Calculated properties

We ran GGA-PBEsol on CoNiCuIn (space group F-43m) (on the lattice of CoNiCuAl) and found that its average Fermi velocity is 2.755 10⁵ m/s and its largest local spin magnetic moment μ_spin is 0.000 μ_B.
When NiCuAl2 (space group R3m) (in the NiAgAl2 lattice) is calculated with GGA-PBE, the average Fermi velocity is 4.907 10⁵ m/s, the free-carrier plasma energy averaged over all directions is 5.671 eV, the ω_p (basal plane) is 5.482 eV, the c-axis unscreened plasma energy is 6.033 eV, the direction-averaged resistivity scaling figure of merit (ρ_0λ) is 10.75 10⁻¹⁶ Ω m² and the basal-plane ρλ is 10.42 10⁻¹⁶ Ω m².
When SnPb (space group Fm-3m) (in the SnSb lattice) is calculated with GGA-PBE (remark: doubtful), the average Fermi velocity is 14.78 10⁵ m/s.
When CaZnSn2 (space group P4/mmm) is calculated with optB88-vdW (remark: doubtful), the average Fermi velocity is 6.821 10⁵ m/s.
When In2SbBi (space group P4mm) (at 6 GPa) is calculated with optB86b-vdW (remark: doubtful), the average Fermi velocity is 7.480 10⁵ m/s.
When MoAl (space group Cmmm) (+4.5% [100] uniaxial strain, lateral dimensions fixed) is calculated with GGA-PBEsol (remark: doubtful), the average Fermi velocity is 5.786 10⁵ m/s and the strain energy E_s is 25.39 meV/atom.
We ran GGA-PBE on β-nickel monoaluminide (in the RuAl lattice) (remark: doubtful) and found that its average Fermi velocity is 6.394 10⁵ m/s.
We ran GGA-PBEsol on CdPbAs2 (space group P-4m2) (external pressure of 2 GPa) and found that its average Fermi velocity is 4.246 10⁵ m/s.
When hcp Rh (space group P63/mmc) (+1% uniaxial strain along [0001]) is calculated with r²SCAN (remark: doubtful), the average Fermi velocity is 3.954 10⁵ m/s.
We ran GGA-PBE on CsCl-type AuMg (remark: doubtful) and found that its average Fermi velocity is 12.98 10⁵ m/s.
When TaCuIrCo (space group Pmmm) is calculated with revPBE, the average Fermi velocity is 4.306 10⁵ m/s.
When CuTi (space group Cmcm) is calculated with GGA-PBE (remark: doubtful), the average Fermi velocity is 2.487 10⁵ m/s.
When InGaNSb (space group R3m) is calculated with WC (remark: doubtful), the average Fermi velocity is 4.490 10⁵ m/s.
When L12 Au3Ni (external pressure of 6 GPa) is calculated with GGA-PBE, the average Fermi velocity is 4.751 10⁵ m/s.
When Nb2CN (space group P3m1) is calculated with GGA-PBE (remark: doubtful), the average Fermi velocity is 3.346 10⁵ m/s.
When WC-type vanadium nitride (space group P-6m2) is calculated with GGA-PBE, the average Fermi velocity is 2.419 10⁵ m/s, the Hill shear modulus is 258.6 GPa, the Hill-averaged Young's modulus is 616.0 GPa, the elastic modulus C11 is 620.0 GPa, the elastic modulus C12 is 187.3 GPa and the elastic modulus C13 is 126.9 GPa. Measurements on VN (NaCl type, Fm-3m) find a shear modulus of 142 GPa and a Young's modulus of 357 GPa.